Al2PAs (space group P-4m2), -3% biaxial strain in the (110) plane | PBEsol on HSE06 bands+SOC | electron mobility at 300 K (mean over directions) 572.1 cm²/(V s) | electron mobility at 300 K (in the strained plane, on average) 501.4 cm²/(V s) | electron mobility at 300 K (normal to the strained plane) 713.4 cm²/(V s) | hole mobility at 300 K (mean over directions) 250.4 cm²/(V s) | hole mobility at 300 K (in the strained plane, on average) 268.3 cm²/(V s) | hole mobility at 300 K (normal to the strained plane) 214.5 cm²/(V s)